Relaxed structures from a DFT study of Os on Ge's site in Ge (Fd-3m)

They can include metastable forms and reference structures, such as a clean host or a free molecule. Learned potentials proposed many of the starting structures, and made any amorphous part.

A periodic cell (Ge255Os), relaxed in HSE06:
256
Lattice="-11.372 11.372 11.372 11.372 -11.372 11.372 11.372 11.372 -11.372" pbc="T T T"
Ge 8.53 8.53 -8.53
Ge 7.108 7.108 -7.108
Ge 12.794 7.107 -7.107
Ge 9.949 9.955 -7.112
Ge 7.112 12.792 -7.112
Ge 8.529 5.687 -5.687
Ge 14.215 5.685 -5.685
Ge 5.686 8.529 -5.686
Ge 11.374 8.533 -5.689
Ge 8.53 11.373 -5.687
Ge 5.689 14.217 -5.69
Ge 7.108 4.265 -4.265
Ge 12.793 4.264 -4.264
Ge 4.265 7.108 -4.265
Ge 9.95 7.11 -4.267
Ge 7.108 9.951 -4.265
Ge 4.267 12.793 -4.267
Ge 2.834 2.848 -2.834
Ge 8.528 2.843 -2.842
Ge 14.216 2.843 -2.843
Ge 5.687 5.687 -2.844
Ge 11.373 5.687 -2.844
Ge 2.844 8.53 -2.844
Ge 8.529 8.53 -2.843
Ge 5.687 11.373 -2.844
Ge 2.844 14.216 -2.844
Ge 7.106 1.423 -1.42
Ge 12.794 1.421 -1.422
Ge 1.375 1.468 -1.375
Ge 4.264 4.267 -1.424
Ge 9.949 4.265 -1.422
Ge 15.638 4.263 -1.42
Ge 1.424 7.107 -1.424
Ge 7.108 7.108 -1.422
Ge 12.793 7.107 -1.421
Ge 4.265 9.951 -1.422
Ge 9.951 9.951 -1.421
Ge 1.422 12.793 -1.422
Ge 7.108 12.794 -1.421
Ge 4.264 15.637 -1.421
Ge 1.42 18.481 -1.42
Ge 2.834 0.009 0.006
Ge 8.528 0 0
Ge 14.216 0 0
Ge 19.909 0.009 -0.005
Os 0 2.843 0
Ge 5.681 2.843 0
Ge 11.372 2.843 0
Ge 17.062 2.843 0
Ge 2.834 5.677 -0.005
Ge 8.528 5.686 0
Ge 14.216 5.686 0
Ge 0 8.525 0
Ge 5.682 8.525 -0.002
Ge 11.372 8.529 0
Ge 2.842 11.371 0
Ge 8.527 11.371 -0.001
Ge 0 14.215 0
Ge 5.686 14.215 0
Ge 2.842 17.059 0
Ge 0 19.905 0
Ge 1.424 -1.421 1.424
Ge 7.108 -1.422 1.422
Ge 12.793 -1.421 1.421
Ge 18.484 -1.417 1.423
Ge 4.264 1.419 1.424
Ge 9.949 1.421 1.422
Ge 15.638 1.423 1.42
Ge -1.375 1.468 1.375
Ge 1.375 4.218 1.375
Ge 7.106 4.263 1.42
Ge 12.794 4.265 1.423
Ge -1.424 7.107 1.424
Ge 4.259 7.102 1.423
Ge 9.95 7.107 1.421
Ge 1.42 9.949 1.42
Ge 7.105 9.948 1.422
Ge -1.422 12.793 1.422
Ge 4.264 12.793 1.421
Ge 1.422 15.637 1.423
Ge -1.42 18.481 1.42
Ge 2.844 -2.844 2.845
Ge 8.529 -2.844 2.844
Ge 14.215 -2.842 2.842
Ge 0.005 0.009 2.835
Ge 5.687 -0.001 2.845
Ge 11.373 -0.001 2.844
Ge 17.059 0.001 2.842
Ge -2.835 2.848 2.835
Ge 2.834 2.838 2.835
Ge 8.528 2.843 2.843
Ge 14.216 2.843 2.843
Ge -0.006 5.677 2.834
Ge 5.685 5.685 2.842
Ge 11.371 5.687 2.845
Ge -2.845 8.53 2.845
Ge 2.841 8.528 2.842
Ge 8.528 8.528 2.843
Ge 0 11.371 2.843
Ge 5.684 11.371 2.842
Ge -2.845 14.216 2.845
Ge 2.844 14.214 2.845
Ge 0 17.059 2.843
Ge 7.108 -4.265 4.266
Ge 12.794 -4.264 4.264
Ge 4.265 -1.422 4.265
Ge 9.95 -1.424 4.267
Ge 15.637 -1.421 4.264
Ge 1.424 1.419 4.265
Ge 7.108 1.421 4.265
Ge 12.793 1.422 4.264
Ge -1.425 4.267 4.265
Ge 4.259 4.266 4.26
Ge 9.95 4.264 4.264
Ge 15.636 4.265 4.265
Ge -4.265 7.108 4.265
Ge 1.422 7.102 4.259
Ge 7.106 7.107 4.264
Ge 12.794 7.11 4.267
Ge 4.264 9.949 4.264
Ge -1.422 9.951 4.265
Ge 9.95 9.95 4.264
Ge -4.267 12.793 4.267
Ge 1.421 12.793 4.264
Ge 7.107 12.793 4.264
Ge -1.421 15.637 4.264
Ge 4.267 15.637 4.267
Ge 8.53 -5.687 5.687
Ge 14.216 -5.685 5.685
Ge 5.686 -2.844 5.687
Ge 11.374 -2.847 5.69
Ge 2.844 -0.001 5.688
Ge 8.529 -0.001 5.687
Ge 14.215 0.001 5.685
Ge 0 2.843 5.682
Ge 5.682 2.841 5.682
Ge 11.372 2.843 5.686
Ge -2.845 5.687 5.688
Ge 2.841 5.685 5.685
Ge 8.528 5.685 5.685
Ge 14.214 5.687 5.688
Ge -5.687 8.53 5.687
Ge -0.003 8.525 5.682
Ge 5.685 8.528 5.686
Ge 11.37 8.533 5.69
Ge -2.844 11.373 5.688
Ge 2.842 11.371 5.685
Ge 8.527 11.371 5.685
Ge -5.69 14.217 5.69
Ge 0 14.215 5.686
Ge 5.689 14.213 5.69
Ge 7.112 -7.107 7.113
Ge 12.796 -7.105 7.108
Ge 4.265 -4.265 7.108
Ge 9.949 -4.269 7.113
Ge 1.422 -1.422 7.108
Ge 7.108 -1.422 7.108
Ge 12.794 -1.421 7.107
Ge -1.42 1.423 7.106
Ge 4.265 1.421 7.108
Ge 9.951 1.422 7.108
Ge -4.265 4.265 7.108
Ge 1.42 4.263 7.106
Ge 7.105 4.265 7.105
Ge 12.793 4.265 7.108
Ge -7.108 7.109 7.108
Ge -1.422 7.108 7.108
Ge 4.264 7.107 7.107
Ge 9.95 7.107 7.107
Ge 1.422 9.948 7.105
Ge -4.266 9.951 7.108
Ge 7.107 9.95 7.107
Ge -7.113 12.793 7.113
Ge -1.422 12.794 7.108
Ge 4.264 12.793 7.107
Ge 9.948 12.791 7.108
Ge 8.537 -8.535 8.538
Ge 5.687 -5.687 8.53
Ge 11.377 -5.695 8.538
Ge 2.843 -2.844 8.53
Ge 8.53 -2.844 8.53
Ge 0 0 8.528
Ge 5.687 -0.001 8.53
Ge 11.372 -0.001 8.529
Ge -2.843 2.843 8.528
Ge 2.842 2.843 8.528
Ge 8.527 2.842 8.528
Ge -5.688 5.687 8.53
Ge 0 5.686 8.528
Ge 5.684 5.685 8.528
Ge 11.372 5.687 8.53
Ge -8.531 8.53 8.531
Ge -2.844 8.53 8.53
Ge 2.842 8.528 8.528
Ge 8.527 8.528 8.528
Ge -5.688 11.373 8.531
Ge -0.001 11.371 8.528
Ge 5.684 11.371 8.528
Ge 7.112 -4.27 9.95
Ge 1.422 1.421 9.95
Ge -1.423 4.265 9.95
Ge 9.949 4.265 9.95
Ge -7.113 9.956 9.95
Ge 9.948 9.951 9.948
Ge 7.107 12.791 9.948
Ge 9.996 -7.154 9.997
Ge 4.267 -1.424 9.95
Ge 9.952 -1.423 9.952
Ge 7.108 1.421 9.951
Ge 4.264 4.264 9.951
Ge -4.267 7.11 9.95
Ge 1.421 7.107 9.951
Ge 7.107 7.107 9.95
Ge -1.422 9.951 9.951
Ge 4.264 9.95 9.95
Ge 8.537 -5.695 11.378
Ge 5.689 -2.847 11.374
Ge 2.844 -0.001 11.373
Ge 8.529 -0.001 11.372
Ge 0 2.843 11.372
Ge 5.686 2.843 11.372
Ge -2.845 5.687 11.373
Ge 2.844 5.687 11.371
Ge 8.529 5.687 11.372
Ge -5.69 8.533 11.374
Ge 0 8.529 11.372
Ge 5.689 8.533 11.37
Ge 7.107 -7.105 12.796
Ge 4.264 -4.264 12.794
Ge 1.421 -1.421 12.794
Ge 7.107 -1.421 12.794
Ge -1.422 1.421 12.794
Ge 4.264 1.422 12.794
Ge -4.264 4.264 12.794
Ge 1.422 4.265 12.794
Ge 7.108 4.265 12.793
Ge -7.107 7.107 12.794
Ge -1.421 7.107 12.794
Ge 4.267 7.11 12.794
Ge 5.684 -5.685 14.217
Ge 2.842 -2.842 14.216
Ge 0 0 14.216
Ge 5.684 0.001 14.216
Ge -2.843 2.843 14.216
Ge 2.842 2.843 14.216
Ge -5.685 5.685 14.216
Ge 0 5.686 14.216
Ge 5.687 5.687 14.215
Ge 4.264 -1.421 15.638
Ge 1.42 1.423 15.638
Ge -1.42 4.263 15.638
Ge 4.265 4.265 15.636
Ge 2.841 0.001 17.06
Ge 0 2.843 17.063
Ge 1.422 -1.416 18.485
Ge -0.006 0.009 19.91

A periodic cell (Ge255Os, charge -1, net moment 1 μB), relaxed in HSE06:
256
Lattice="-11.372 11.372 11.372 11.372 -11.372 11.372 11.372 11.372 -11.372" pbc="T T T"
Ge 8.527 8.535 -8.527
Ge 8.477 14.211 -8.476
Ge 7.108 7.11 -7.108
Ge 12.794 7.117 -7.111
Ge 9.95 9.958 -7.109
Ge 7.068 12.79 -7.068
Ge 8.531 5.688 -5.687
Ge 14.214 5.691 -5.688
Ge 5.683 8.528 -5.684
Ge 11.37 8.534 -5.686
Ge 8.522 11.37 -5.68
Ge 5.659 14.216 -5.659
Ge 7.11 4.266 -4.268
Ge 12.794 4.266 -4.266
Ge 4.263 7.106 -4.263
Ge 9.951 7.11 -4.264
Ge 7.105 9.948 -4.259
Ge 7.103 15.638 -4.26
Ge 4.246 12.793 -4.246
Ge 8.528 2.842 -2.844
Ge 14.217 2.844 -2.844
Ge 5.688 5.685 -2.842
Ge 11.372 5.686 -2.843
Ge 2.839 8.523 -2.839
Ge 8.528 8.528 -2.839
Ge 5.681 11.371 -2.838
Ge 2.83 14.218 -2.83
Ge 8.527 14.214 -2.842
Ge 7.104 1.423 -1.421
Ge 12.794 1.422 -1.422
Ge 18.485 1.419 -1.42
Ge 1.444 1.519 -1.444
Ge 4.26 4.266 -1.43
Ge 9.949 4.265 -1.421
Ge 15.641 4.261 -1.419
Ge 1.424 7.09 -1.425
Ge 7.107 7.107 -1.42
Ge 12.794 7.107 -1.421
Ge 4.262 9.946 -1.419
Ge 9.95 9.952 -1.421
Ge 1.415 12.79 -1.415
Ge 7.105 12.794 -1.42
Ge 4.26 15.64 -1.417
Ge 1.418 18.49 -1.418
Ge 2.831 0.027 -0.022
Ge 8.527 0.001 0
Ge 14.216 0.001 0.001
Ge 19.911 0.028 0.023
Os -0.001 2.734 0
Ge 5.677 2.843 -0.002
Ge 11.371 2.843 0.001
Ge 17.065 2.843 0.003
Ge 2.817 5.653 0.007
Ge 8.526 5.684 0.002
Ge 14.216 5.684 -0.001
Ge -0.001 8.51 0.001
Ge 5.679 8.522 0.003
Ge 11.371 8.529 0.001
Ge 2.839 11.367 0.003
Ge 8.526 11.371 0.001
Ge -0.001 14.216 0.001
Ge 5.683 14.216 0.002
Ge 2.84 17.065 0.002
Ge -0.001 19.92 0.001
Ge 1.327 4.17 1.329
Ge 1.415 -1.39 1.416
Ge 7.106 -1.421 1.424
Ge 12.793 -1.42 1.421
Ge 18.481 -1.414 1.422
Ge 4.258 1.419 1.422
Ge 9.948 1.422 1.423
Ge 15.638 1.423 1.422
Ge -1.445 1.519 1.446
Ge 7.102 4.261 1.42
Ge 12.794 4.265 1.422
Ge -1.426 7.09 1.426
Ge 4.252 7.092 1.414
Ge 9.949 7.107 1.422
Ge 1.418 9.939 1.42
Ge 7.104 9.947 1.422
Ge -1.417 12.79 1.417
Ge 4.262 12.792 1.422
Ge 1.422 15.64 1.423
Ge -1.419 18.49 1.419
Ge 2.834 -2.824 2.835
Ge 8.528 -2.844 2.845
Ge 14.211 -2.844 2.844
Ge -0.023 0.027 2.833
Ge 5.683 0.003 2.841
Ge 11.371 0 2.845
Ge 2.816 2.844 2.817
Ge 8.526 2.844 2.845
Ge 14.214 2.842 2.845
Ge 0.006 5.653 2.819
Ge 5.68 5.684 2.841
Ge 11.371 5.686 2.844
Ge 17.055 5.685 2.843
Ge -2.84 8.523 2.84
Ge 2.841 8.519 2.842
Ge 8.527 8.528 2.844
Ge 0.002 11.367 2.841
Ge 5.683 11.37 2.844
Ge -2.832 14.218 2.832
Ge 2.844 14.216 2.845
Ge 0 17.065 2.842
Ge 17.052 -0.002 2.85
Ge -4.247 12.793 4.247
Ge 7.108 -4.266 4.268
Ge 12.792 -4.265 4.265
Ge 4.263 -1.418 4.265
Ge 9.95 -1.424 4.268
Ge 15.631 -1.424 4.267
Ge 1.42 1.419 4.259
Ge 7.106 1.42 4.266
Ge 12.792 1.422 4.267
Ge -1.431 4.266 4.262
Ge 4.249 4.259 4.25
Ge 9.948 4.266 4.267
Ge 15.632 4.266 4.269
Ge -4.265 7.106 4.265
Ge 1.413 7.092 4.253
Ge 7.103 7.105 4.264
Ge 12.792 7.11 4.266
Ge -1.421 9.946 4.263
Ge 4.261 9.944 4.263
Ge 9.948 9.951 4.265
Ge 1.421 12.792 4.263
Ge 7.106 12.792 4.266
Ge -1.419 15.64 4.261
Ge 4.268 15.638 4.269
Ge 8.53 -5.688 5.692
Ge 11.369 -2.85 5.692
Ge 5.684 -2.843 5.686
Ge 2.84 0.003 5.685
Ge 8.528 -0.002 5.688
Ge 14.21 -0.001 5.691
Ge -0.004 2.843 5.679
Ge 5.678 2.844 5.679
Ge 11.37 2.844 5.689
Ge -2.844 5.685 5.689
Ge 2.84 5.684 5.681
Ge 8.528 5.691 5.689
Ge 14.211 5.688 5.689
Ge -5.685 8.528 5.685
Ge 0.002 8.522 5.681
Ge 5.686 8.529 5.688
Ge 11.372 8.534 5.688
Ge -2.839 11.371 5.683
Ge 2.843 11.37 5.685
Ge 8.531 11.375 5.688
Ge -5.661 14.216 5.661
Ge 0.001 14.216 5.684
Ge 5.693 14.216 5.694
Ge 7.122 -7.113 7.123
Ge 12.802 -7.106 7.111
Ge 4.267 -4.267 7.109
Ge 9.957 -4.28 7.119
Ge 1.423 -1.421 7.108
Ge 7.109 -1.428 7.111
Ge 12.791 -1.426 7.11
Ge -1.423 1.423 7.106
Ge 4.265 1.42 7.107
Ge 9.95 1.42 7.11
Ge 1.419 4.261 7.103
Ge 7.103 4.266 7.104
Ge 12.789 4.268 7.112
Ge -7.109 7.11 7.109
Ge -1.421 7.107 7.108
Ge 4.262 7.105 7.105
Ge 9.948 7.117 7.112
Ge -4.26 9.948 7.106
Ge 1.42 9.948 7.105
Ge 7.107 9.954 7.108
Ge -7.07 12.79 7.07
Ge -1.421 12.794 7.106
Ge 4.265 12.792 7.107
Ge 9.95 12.791 7.114
Ge 5.691 -5.688 8.532
Ge 8.53 -2.853 8.531
Ge 2.844 -2.844 8.529
Ge -0.001 0.001 8.528
Ge 5.687 -0.002 8.529
Ge 11.369 -0.005 8.532
Ge 2.844 2.844 8.527
Ge 8.527 2.844 8.528
Ge -5.689 5.688 8.532
Ge 0.001 5.684 8.528
Ge 5.688 5.691 8.53
Ge 11.37 5.693 8.532
Ge -8.529 8.535 8.529
Ge -2.84 8.528 8.529
Ge 2.843 8.528 8.528
Ge 8.537 8.548 8.538
Ge -5.682 11.37 8.523
Ge 0 11.372 8.528
Ge 5.687 11.375 8.532
Ge -8.478 14.211 8.478
Ge 8.555 -8.527 8.556
Ge 11.365 -5.719 8.554
Ge 1.422 1.422 9.95
Ge 4.266 4.266 9.95
Ge 7.111 7.117 9.949
Ge 4.264 9.951 9.949
Ge 10.044 -7.201 10.044
Ge 7.119 -4.28 9.959
Ge 4.267 -1.425 9.952
Ge 9.952 -1.433 9.954
Ge 7.109 1.42 9.951
Ge -1.423 4.265 9.95
Ge 9.949 4.268 9.95
Ge -4.266 7.11 9.952
Ge 1.42 7.107 9.95
Ge -7.11 9.958 9.951
Ge -1.422 9.952 9.952
Ge 9.956 9.982 9.957
Ge 8.554 -5.719 11.366
Ge 5.691 -2.85 11.37
Ge 2.844 0 11.372
Ge 8.531 -0.005 11.37
Ge -0.001 2.843 11.373
Ge 5.688 2.844 11.371
Ge -2.844 5.686 11.373
Ge 2.843 5.687 11.372
Ge 8.53 5.693 11.372
Ge -5.688 8.534 11.371
Ge -0.001 8.529 11.373
Ge 5.687 8.534 11.374
Ge 7.11 -7.106 12.803
Ge 4.264 -4.265 12.793
Ge 1.42 -1.42 12.794
Ge 7.109 -1.426 12.793
Ge -1.424 1.422 12.795
Ge 4.266 1.422 12.793
Ge -4.267 4.266 12.795
Ge 1.421 4.265 12.795
Ge 7.11 4.268 12.79
Ge -7.112 7.117 12.796
Ge -1.422 7.107 12.795
Ge 4.264 7.11 12.793
Ge 2.842 -2.844 14.212
Ge 0 0.001 14.217
Ge 5.689 -0.001 14.211
Ge -2.845 2.844 14.218
Ge 2.844 2.842 14.216
Ge -5.689 5.691 14.216
Ge -0.003 5.684 14.218
Ge 5.687 5.688 14.213
Ge 4.265 -1.424 15.632
Ge 1.421 1.423 15.64
Ge -1.42 4.261 15.642
Ge 4.268 4.266 15.633
Ge 2.849 -0.002 17.053
Ge 0.002 2.843 17.067
Ge 2.842 5.685 17.056
Ge 1.421 -1.414 18.482
Ge 0.022 0.027 19.912

A periodic cell (Ge255Os), relaxed in r2SCAN:
256
Lattice="-11.3521 11.3521 11.3521 11.3521 -11.3521 11.3521 11.3521 11.3521 -11.3521" pbc="T T T"
Ge 8.514 8.515 -8.515
Ge 7.094 7.095 -7.095
Ge 12.771 7.095 -7.094
Ge 9.931 9.937 -7.098
Ge 7.098 12.77 -7.098
Ge 8.514 5.676 -5.677
Ge 14.19 5.675 -5.675
Ge 5.676 8.514 -5.676
Ge 11.354 8.517 -5.679
Ge 8.514 11.353 -5.677
Ge 5.678 14.192 -5.679
Ge 7.095 4.257 -4.257
Ge 12.77 4.256 -4.256
Ge 4.256 7.095 -4.257
Ge 9.932 7.097 -4.258
Ge 7.094 9.933 -4.257
Ge 4.258 12.77 -4.258
Ge 2.83 2.841 -2.83
Ge 8.513 2.838 -2.837
Ge 14.19 2.838 -2.837
Ge 5.677 5.677 -2.839
Ge 11.352 5.677 -2.839
Ge 2.838 8.515 -2.839
Ge 8.514 8.515 -2.838
Ge 5.677 11.353 -2.838
Ge 2.838 14.191 -2.839
Ge 7.092 1.421 -1.417
Ge 12.772 1.418 -1.419
Ge 1.371 1.466 -1.372
Ge 4.255 4.26 -1.421
Ge 9.931 4.258 -1.419
Ge 15.61 4.255 -1.417
Ge 1.421 7.094 -1.421
Ge 7.095 7.095 -1.419
Ge 12.77 7.095 -1.418
Ge 4.257 9.933 -1.419
Ge 9.933 9.934 -1.419
Ge 1.419 12.77 -1.419
Ge 7.095 12.772 -1.419
Ge 4.256 15.609 -1.418
Ge 1.417 18.449 -1.417
Ge 2.83 0.008 0.003
Ge 8.512 0 0
Ge 14.19 0 0.001
Ge 19.873 0.008 -0.003
Os -0.001 2.838 0
Ge 5.67 2.838 0
Ge 11.351 2.838 0
Ge 17.033 2.838 0
Ge 2.829 5.668 -0.003
Ge 8.512 5.676 0.001
Ge 14.19 5.676 0
Ge -0.001 8.509 0
Ge 5.673 8.511 -0.002
Ge 11.351 8.514 0
Ge 2.837 11.351 0.001
Ge 8.512 11.351 -0.001
Ge -0.001 14.19 0
Ge 5.675 14.19 0
Ge 2.837 17.029 0
Ge -0.001 19.871 0
Ge 1.421 -1.418 1.422
Ge 7.095 -1.419 1.42
Ge 12.77 -1.419 1.419
Ge 18.45 -1.415 1.421
Ge 4.255 1.416 1.422
Ge 9.931 1.418 1.42
Ge 15.611 1.421 1.418
Ge -1.372 1.466 1.372
Ge 1.371 4.21 1.372
Ge 7.092 4.255 1.418
Ge 12.772 4.258 1.42
Ge -1.422 7.094 1.422
Ge 4.253 7.091 1.421
Ge 9.932 7.095 1.419
Ge 1.417 9.931 1.418
Ge 7.093 9.931 1.42
Ge -1.42 12.77 1.42
Ge 4.256 12.771 1.419
Ge 1.419 15.61 1.42
Ge -1.418 18.449 1.418
Ge 2.838 -2.839 2.839
Ge 8.514 -2.839 2.839
Ge 14.19 -2.837 2.838
Ge 0.003 0.008 2.83
Ge 5.677 -0.001 2.839
Ge 11.352 -0.001 2.839
Ge 17.028 0.001 2.837
Ge -2.831 2.841 2.83
Ge 2.83 2.835 2.83
Ge 8.513 2.838 2.838
Ge 14.19 2.838 2.838
Ge -0.004 5.668 2.83
Ge 5.674 5.675 2.837
Ge 11.35 5.677 2.839
Ge -2.84 8.515 2.839
Ge 2.837 8.513 2.837
Ge 8.513 8.513 2.838
Ge 0 11.351 2.838
Ge 5.674 11.352 2.838
Ge -2.84 14.191 2.839
Ge 2.838 14.189 2.839
Ge -0.001 17.029 2.838
Ge 7.094 -4.257 4.258
Ge 12.771 -4.257 4.257
Ge 4.256 -1.419 4.257
Ge 9.932 -1.421 4.259
Ge 15.609 -1.419 4.257
Ge 1.421 1.416 4.256
Ge 7.095 1.419 4.258
Ge 12.77 1.42 4.257
Ge -1.422 4.26 4.256
Ge 4.253 4.258 4.254
Ge 9.932 4.256 4.257
Ge 15.608 4.257 4.258
Ge -4.258 7.095 4.257
Ge 1.42 7.091 4.254
Ge 7.094 7.095 4.257
Ge 12.771 7.097 4.259
Ge -1.42 9.933 4.258
Ge 4.256 9.933 4.257
Ge 9.932 9.933 4.257
Ge -4.259 12.77 4.259
Ge 1.418 12.771 4.257
Ge 7.094 12.771 4.257
Ge -1.419 15.609 4.257
Ge 4.258 15.61 4.259
Ge 8.514 -5.677 5.677
Ge 14.191 -5.675 5.675
Ge 5.676 -2.838 5.676
Ge 11.354 -2.841 5.679
Ge 2.838 -0.001 5.678
Ge 8.514 0 5.678
Ge 14.19 0.001 5.675
Ge -0.001 2.838 5.671
Ge 5.673 2.836 5.674
Ge 11.351 2.838 5.676
Ge -2.84 5.677 5.678
Ge 2.837 5.675 5.675
Ge 8.513 5.675 5.675
Ge 14.189 5.676 5.678
Ge -5.677 8.514 5.676
Ge -0.003 8.511 5.674
Ge 5.675 8.514 5.676
Ge 11.349 8.517 5.679
Ge -2.839 11.353 5.678
Ge 2.837 11.352 5.675
Ge 8.512 11.351 5.675
Ge -5.679 14.192 5.679
Ge -0.001 14.19 5.676
Ge 5.678 14.188 5.679
Ge 7.098 -7.094 7.099
Ge 12.773 -7.092 7.096
Ge 4.257 -4.257 7.095
Ge 9.931 -4.261 7.099
Ge 1.419 -1.419 7.096
Ge 7.094 -1.419 7.095
Ge 12.771 -1.419 7.095
Ge -1.418 1.421 7.093
Ge 4.257 1.419 7.096
Ge 9.933 1.419 7.096
Ge -4.258 4.257 7.096
Ge 1.417 4.255 7.093
Ge 7.093 4.258 7.094
Ge 12.77 4.257 7.096
Ge -7.096 7.095 7.095
Ge -1.42 7.095 7.096
Ge 4.256 7.095 7.095
Ge 9.932 7.095 7.095
Ge -4.258 9.933 7.095
Ge 1.419 9.931 7.094
Ge 7.094 9.933 7.095
Ge -7.099 12.77 7.099
Ge -1.42 12.772 7.096
Ge 4.256 12.771 7.095
Ge 9.93 12.768 7.096
Ge 8.521 -8.517 8.522
Ge 5.676 -5.677 8.515
Ge 11.355 -5.684 8.522
Ge 2.838 -2.839 8.515
Ge 8.514 -2.839 8.515
Ge -0.001 0 8.513
Ge 5.677 0 8.515
Ge 11.351 -0.001 8.515
Ge -2.838 2.838 8.513
Ge 2.837 2.838 8.513
Ge 8.512 2.837 8.513
Ge -5.678 5.676 8.515
Ge 0 5.676 8.513
Ge 5.674 5.675 8.514
Ge 11.352 5.677 8.515
Ge -8.516 8.515 8.515
Ge -2.839 8.515 8.515
Ge 2.837 8.513 8.514
Ge 8.512 8.513 8.513
Ge -5.678 11.353 8.515
Ge -0.002 11.351 8.513
Ge 5.674 11.351 8.513
Ge 7.098 -4.261 9.932
Ge 4.258 -1.421 9.933
Ge 9.934 -1.421 9.935
Ge 1.419 1.418 9.932
Ge 7.095 1.419 9.934
Ge -1.42 4.258 9.932
Ge 4.256 4.256 9.933
Ge 9.932 4.258 9.933
Ge -4.259 7.097 9.933
Ge 1.418 7.095 9.933
Ge 7.094 7.095 9.933
Ge -7.099 9.937 9.932
Ge -1.42 9.934 9.934
Ge 4.256 9.933 9.933
Ge 9.93 9.934 9.931
Ge 7.095 12.768 9.931
Ge 9.98 -7.142 9.981
Ge 8.521 -5.684 11.356
Ge 5.678 -2.841 11.355
Ge 2.838 -0.001 11.353
Ge 8.514 -0.001 11.352
Ge -0.001 2.838 11.352
Ge 5.675 2.838 11.352
Ge -2.84 5.677 11.353
Ge 2.838 5.677 11.351
Ge 8.514 5.677 11.353
Ge -5.679 8.517 11.355
Ge -0.001 8.514 11.352
Ge 5.678 8.517 11.35
Ge 7.095 -7.092 12.774
Ge 4.256 -4.257 12.772
Ge 1.418 -1.419 12.771
Ge 7.094 -1.419 12.772
Ge -1.42 1.418 12.772
Ge 4.256 1.42 12.771
Ge -4.257 4.256 12.771
Ge 1.419 4.258 12.773
Ge 7.095 4.257 12.771
Ge -7.095 7.095 12.772
Ge -1.419 7.095 12.771
Ge 4.258 7.097 12.772
Ge 5.674 -5.675 14.191
Ge 2.837 -2.837 14.191
Ge 0 0 14.191
Ge 5.674 0.001 14.191
Ge -2.838 2.838 14.191
Ge 2.837 2.838 14.191
Ge -5.676 5.675 14.191
Ge -0.001 5.676 14.191
Ge 5.677 5.676 14.19
Ge 4.256 -1.419 15.61
Ge 1.417 1.421 15.611
Ge -1.418 4.255 15.611
Ge 4.257 4.257 15.609
Ge 2.837 0.001 17.029
Ge -0.001 2.838 17.033
Ge 1.42 -1.415 18.451
Ge -0.004 0.008 19.874
